[PET-OMat-S (machine-learned potential)] Sc4ZrAg (space group P4/mmm): compression modulus = 63 GPa